RPBE predicts that the cubic Tb4AgGa12(111) surface (#229) has a ΔE_N (RPBE) of -0.61 eV.